Simulation summary

Calculations on beta-AgI (P63mc) with HSE06 with spin-orbit coupling yield a minimum direct gap minus fundamental gap from HSE06 with spin-orbit coupling of 0.00 eV and an Eg(HSE06) − Eg(HSE06+SOC) of 0.28 eV.

Calculations on thallium lead oxide (Tl2Pb2O3) (I2_13) with HSE06 with spin-orbit coupling yield a minimum direct gap minus fundamental gap from HSE06 with spin-orbit coupling of 0.47 eV and an Eg(HSE06) − Eg(HSE06+SOC) of 0.04 eV.

With HSE06 with spin-orbit coupling, we obtain for TlBi3Te2I6 (Pc) a minimum direct gap minus fundamental gap from HSE06 with spin-orbit coupling of 0.01 eV and an Eg(HSE06) − Eg(HSE06+SOC) of 1.10 eV.

With HSE06 with spin-orbit coupling, we obtain for the Cs-Mg-Bi compound Cs4MgBi2 (R-3m) a minimum direct gap minus fundamental gap from HSE06 with spin-orbit coupling of 0.00 eV and an Eg(HSE06) − Eg(HSE06+SOC) of 0.22 eV.

Calculations on ReAsSe (Pmn2_1) with HSE06 with spin-orbit coupling yield a minimum direct gap minus fundamental gap from HSE06 with spin-orbit coupling of 0.09 eV and an Eg(HSE06) − Eg(HSE06+SOC) of -0.08 eV.

With HSE06 with spin-orbit coupling, we obtain for SiTeS (P2_1/c) a minimum direct gap minus fundamental gap from HSE06 with spin-orbit coupling of 0.09 eV and an Eg(HSE06) − Eg(HSE06+SOC) of 0.04 eV.

Calculations on Li3Ti4PdPt3In3Sn (R3m) with HSE06 with spin-orbit coupling yield a minimum direct gap minus fundamental gap from HSE06 with spin-orbit coupling of 0.19 eV and an Eg(HSE06) − Eg(HSE06+SOC) of 0.01 eV.

Calculations on InTeSe (P21/c) with HSE06 with spin-orbit coupling yield a minimum direct gap minus fundamental gap from HSE06 with spin-orbit coupling of 0.12 eV and an Eg(HSE06) − Eg(HSE06+SOC) of 0.02 eV.

With HSE06 with spin-orbit coupling, we obtain for cristobalite-like germanium diselenide (I-42d) a minimum direct gap minus fundamental gap from HSE06 with spin-orbit coupling of 0.33 eV and an Eg(HSE06) − Eg(HSE06+SOC) of 0.08 eV.

Calculations on 2H-tungsten ditelluride (P6_3/mmc) with HSE06 with spin-orbit coupling yield a minimum direct gap minus fundamental gap from HSE06 with spin-orbit coupling of 0.04 eV and an Eg(HSE06) − Eg(HSE06+SOC) of 0.27 eV.

With HSE06 with spin-orbit coupling, we obtain for LaBe2B3O8 (Cc) a minimum direct gap minus fundamental gap from HSE06 with spin-orbit coupling of 0.01 eV and an Eg(HSE06) − Eg(HSE06+SOC) of -0.01 eV.

Calculations on the K-Mg-Bi compound K4MgBi2 (R-3m) with HSE06 with spin-orbit coupling yield a minimum direct gap minus fundamental gap from HSE06 with spin-orbit coupling of 0.01 eV and an Eg(HSE06) − Eg(HSE06+SOC) of 0.40 eV.

Calculations on beta-tin monosulfide (Cmcm) with HSE06 with spin-orbit coupling yield a minimum direct gap minus fundamental gap from HSE06 with spin-orbit coupling of 0.52 eV and an Eg(HSE06) − Eg(HSE06+SOC) of 0.02 eV.

With HSE06 with spin-orbit coupling, we obtain for rock salt tin selenide a minimum direct gap minus fundamental gap from HSE06 with spin-orbit coupling of 0.01 eV and an Eg(HSE06) − Eg(HSE06+SOC) of -0.20 eV.

With HSE06 with spin-orbit coupling, we obtain for ordered Sn0.5Si0.5 (P6_3mc) a minimum direct gap minus fundamental gap from HSE06 with spin-orbit coupling of 0.00 eV and an Eg(HSE06) − Eg(HSE06+SOC) of 0.10 eV.

With HSE06 with spin-orbit coupling, we obtain for CuHgZnAlTe4 (I-4) a minimum direct gap minus fundamental gap from HSE06 with spin-orbit coupling of 0.00 eV and an Eg(HSE06) − Eg(HSE06+SOC) of 0.25 eV.

With HSE06 with spin-orbit coupling, we obtain for thallium calcium oxide (Tl4CaO3) (R-3m) a minimum direct gap minus fundamental gap from HSE06 with spin-orbit coupling of 0.00 eV and an Eg(HSE06) − Eg(HSE06+SOC) of 0.11 eV.

Calculations on zirconia (ZrO2) (Pbcn) with HSE06 with spin-orbit coupling yield a minimum direct gap minus fundamental gap from HSE06 with spin-orbit coupling of 0.00 eV and an Eg(HSE06) − Eg(HSE06+SOC) of 0.00 eV.

With HSE06 with spin-orbit coupling, we obtain for zinc blende Ge0.5Si0.5 a minimum direct gap minus fundamental gap from HSE06 with spin-orbit coupling of 1.54 eV and an Eg(HSE06) − Eg(HSE06+SOC) of 0.06 eV.

With HSE06 with spin-orbit coupling, we obtain for beryllium cadmium zinc phosphide (BeCdZn2P4) (Pc) a minimum direct gap minus fundamental gap from HSE06 with spin-orbit coupling of 0.43 eV and an Eg(HSE06) − Eg(HSE06+SOC) of 0.01 eV.

Calculations on lutetium bismuth aluminum telluride (LuBiAlTe3) (P-3m1) with HSE06 with spin-orbit coupling yield a minimum direct gap minus fundamental gap from HSE06 with spin-orbit coupling of 0.09 eV and an Eg(HSE06) − Eg(HSE06+SOC) of 0.37 eV.

Calculations on CuGe2P3 (Imm2) with HSE06 with spin-orbit coupling yield a minimum direct gap minus fundamental gap from HSE06 with spin-orbit coupling of 0.27 eV and an Eg(HSE06) − Eg(HSE06+SOC) of 0.00 eV.

With HSE06 with spin-orbit coupling, we obtain for SbAsSe3 (P3m1) a minimum direct gap minus fundamental gap from HSE06 with spin-orbit coupling of 0.01 eV and an Eg(HSE06) − Eg(HSE06+SOC) of 0.12 eV.

With HSE06 with spin-orbit coupling, we obtain for YAl3(BO3)3(OH)3 (Cc) a minimum direct gap minus fundamental gap from HSE06 with spin-orbit coupling of 0.00 eV and an Eg(HSE06) − Eg(HSE06+SOC) of 0.00 eV.